Formula & System & Theory & Remark & Log10 of the reaction probability per collision from the gas (300 °C, if the layer doesn't block it) \\
\hline
the reaction MoCl4* → MoCl3* + Cl* on Mo(110) precovered with 3.6 C2H5 per nm² & 1.12 nm² cell & harmonic transition-state theory on rev-vdW-DF2 & this method missed its lab check on clean surfaces' barriers; may be too fast, as any rise to the separated fragments isn't counted; further bonds break past the saddle & 0.0 \\